Calculated properties

TiO2(B) (space group C2/m) by r²SCAN => calculated bandgap energy 3.19 eV; vs observed: band gap = 3.0 eV (TiO2 (B), n-type)
C$_7$H$_5$NO$_5$ (space group P$\bar{1}$), +1.5% biaxial strain in the (001) plane, other dimensions held by HSE06+D3 => calculated bandgap energy 3.69 eV
CaNiSi3 (space group Cmmm) by PBEsol+DMFT => calculated bandgap energy 0.00 eV
HfTi2Cr2N5 (space group R3m), +2.4% biaxial strain in the (0001) plane, other dimensions held by r2SCAN+rVV10 => calculated bandgap energy 0.00 eV